- hafnon (hafnium silicate): r2SCAN+rVV10 compression modulus 243 GPa
- Sr3SbBO3 (P63/mmc): Boltzmann equation in r2SCAN+rVV10 relative coherence contribution to the lattice thermal conductivity at 300 K (BTE, r2SCAN) 4.13 %, ratio of maximum to minimum directional lattice thermal conductivity at 300 K from the Boltzmann transport equation with the r2SCAN functional 1.05, lattice thermal conductivity along the least conductive direction at 300 K (BTE, r2SCAN) 3.18 W m-1 K-1, mean fractional phonon linewidth at T = 300 K from r²SCAN Boltzmann transport calculations 1.87 %, κl,avg (300 K, phonon BTE, r2SCAN) 3.28 W m-1 K-1
- Be2Sn2AsP3 (C2), (001) surface: r2SCAN+rVV10 surface energy σ 1.18 J/m^2
- beta-germanium nitride: DFT-PBEsol total magnetic moment per atom 0.00 μB/atom
- Sc6Se5 (C2/m): DFT (r2SCAN) compression modulus 78 GPa
- Sc5TaC4 (C2/m): DFT (r2SCAN) average interband ε2 from 800 to 2500 nm 22.5, ⟨σ_abs⟩/V over the 700–1350 nm band for a small sphere in H₂O 5.8 μm² per μm³, ⟨σ_abs⟩/V over the 400–700 nm band for a small sphere in H₂O 20.3 μm² per μm³
- ZnNiFe4O8 (F-43m): r2SCAN+U maximum magnetic moment on an individual atom 4.02 μB, Js 1.39 T, magnetic energy difference ΔE = E_other − EFM (lowest-energy other order) -35 meV per magnetic atom; vs lab value: ZnNiFe4O8 (Fd-3m): saturation magnetisation 0.37 T (Ferroxcube ferrite, nominal composition)
- AgCuInGaTe4 (I-4): strained cells' stresses (r2SCAN) longitudinal elastic constant cl (input to AMSET) 74 GPa